Calculated properties

LaRh3B (Pm-3m, #221), +0.75% uniaxial strain parallel to [001] | MACE-MPA-0 (machine-learned potential) (remark: without LO-TO splitting) | maximum zone-center phonon frequency (no LO-TO splitting): 419 cm⁻¹